We ran PBE on ZnMg₇S₆SeTe (space group Cm) and found that its hole mass (harmonic mean over directions) is 0.571 m_e and its energy of mixing from Zn8S6SeTe and Mg8S6SeTe in the Cm structure is 9.496 meV/atom.
When the (101̄1) surface of R8 silicon (space group R3̄) (slab thickness 10.5 Å, H-passivated) is calculated with PBE, the electron affinity is 3.91 eV.
When PtPd₃Se₈ (space group R3̄) is calculated with PBEsol, the density of states within about 0.4 eV of the Fermi level is 0.568 states/eV per atom and the energy of mixing from PdSe2 and PtSe2 in the Pa-3 structure is -0.012 meV/atom.
When the (1 1 0) surface of NiCoFe₂ (space group Pmmm) (6.1-Å-thick slab) is calculated with PBEsol, the work function is 5.02 eV.